Computed values

Task: estimate the RPBE result for TaRuCu2 (P4/mmm).
Answer: near-Fermi-level density of states (DOS, window half-width ≈ 0.2 eV) 0.664 states/eV per atom and Fermi velocity averaged over the Fermi surface 3.387 10⁵ m/s

Q: What does PBE give for C2TaTi (R3m, #160) ((0001) biaxial strain, ε∥ = +2%, ε⊥ = 0)?
A: The near-Fermi-level density of states (DOS, window half-width ≈ 0.2 eV) is 0.370 states/eV per atom, the Fermi velocity averaged over the Fermi surface is 4.669 10⁵ m/s, the strain energy Es is 13.98 meV atom⁻¹ and the average in-plane normal stress (+ tensile, − compressive) is 7.977 GPa.

Task: estimate the WC result for a freestanding sheet of Nb2Se7Ta2Te.
Answer: near-Fermi-level density of states (DOS, window half-width ≈ 0.2 eV) 0.631 states/eV per atom

Q: What does r2SCAN give for AuCdIn8 (C222, #21)?
A: The near-Fermi-level density of states (DOS, window half-width ≈ 0.2 eV) is 0.428 states/eV per atom.

Task: estimate the AM05 result for Ba6In2NF (Fm-3m) (-2.4% uniaxial strain along [001]).
Answer: near-Fermi-level density of states (DOS, window half-width ≈ 0.2 eV) 0.870 states/eV per atom

Q: What does PBE give for C2NbZr (R-3m, #166)?
A: The near-Fermi-level density of states (DOS, window half-width ≈ 0.2 eV) is 0.314 states/eV per atom and the Fermi velocity averaged over the Fermi surface is 6.344 10⁵ m/s.

Q: What does PBE give for Co2Au2In3Al3 (Pm) (-2.4% biaxial strain in the (001) plane) (remark: doubtful)?
A: The near-Fermi-level density of states (DOS, window half-width ≈ 0.2 eV) is 0.349 states/eV per atom.

Task: estimate the rev-vdW-DF2 result for SiTe3S (Cm).
Answer: near-Fermi-level density of states (DOS, window half-width ≈ 0.2 eV) 0.310 states/eV per atom

Task: estimate the r2SCAN result for CoMoSi2 (P4/mmm).
Answer: near-Fermi-level density of states (DOS, window half-width ≈ 0.2 eV) 0.647 states/eV per atom and Fermi velocity averaged over the Fermi surface 4.088 10⁵ m/s

Task: estimate the optB88-vdW result for dhcp Al (P63/mmc) (at 6 GPa).
Answer: near-Fermi-level density of states (DOS, window half-width ≈ 0.2 eV) 0.387 states/eV per atom and Fermi velocity averaged over the Fermi surface 13.11 10⁵ m/s

Task: estimate the PBE result for La2MgO6W (R-3, #148) ((11-20)-plane biaxial strain: +1.2%).
Answer: near-Fermi-level density of states (DOS, window half-width ≈ 0.2 eV) 0.503 states/eV per atom, strain energy Es 2.644 meV atom⁻¹ and average in-plane normal stress (+ tensile, − compressive) 2.689 GPa

Task: estimate the PBE result for S3SeTiW (P3m1, #156) (remark: doubtful).
Answer: near-Fermi-level density of states (DOS, window half-width ≈ 0.2 eV) 0.182 states/eV per atom